Computed values

Q: What does r2SCAN give for ZnNiCr₄S₈ (space group #216) (remark: elastically unstable)?
A: The D_calc is 3.99 g/cc.

Q: What does r2SCAN give for Zn₅Ga₄ (space group #139) (remark: elastically unstable)?
A: The D_calc is 6.81 g/cc.

Task: estimate the r2SCAN result for Ta₅V₅Ga₆ (space group #6).
Answer: D_calc 10.8 g/cc

Q: What does r2SCAN give for LaScMgPt2 (space group I-4m2)?
A: The D_calc is 9.06 g/cc.

Q: What does r²SCAN+rVV10 give for Cs₂US₂F₂ (space group #12)?
A: The D_calc is 5.17 g/cc.

Task: estimate the r2SCAN result for Ti₃IrC (space group #74).
Answer: D_calc 8.21 g/cc

Q: What does r²SCAN+rVV10 give for yttrium diselenide (YSe₂) (space group #71)?
A: The D_calc is 5.39 g/cc.

Task: estimate the r2SCAN result for Ba₄Zn₃Ge₅ (space group #187).
Answer: D_calc 5.51 g/cc

Q: What does r2SCAN give for Sr₄Hf₃IrO₁₂ (space group #2)?
A: The D_calc is 7.93 g/cc.

Q: What does r²SCAN+rVV10 give for BaWS4 (space group I41/a)?
A: The D_calc is 4.42 g/cc.

Q: What does r2SCAN give for MgAu₆Ge (space group #139) (remark: elastically unstable)?
A: The D_calc is 14.9 g/cc.

Q: What does r2SCAN give for La₆Si₂C (space group #14)?
A: The D_calc is 5.51 g/cc.